First-principles data

Formula & Symmetry & Method & Remark & Energy of mixing from Y2AsBr3 and In2AsBr3 in the P4/mmm structure [meV/atom] \\
\hline
YIn3As2Br6 & Fmmm & MACE-MPA-0 (machine-learned potential) & doubtful: the cell and its end members may not have kept one structure & -7.729 \\
Y3InAs2Br6 & Fmmm & DFT-PBEsol & doubtful: the cell and its end members may not have kept one structure & 12.07 \\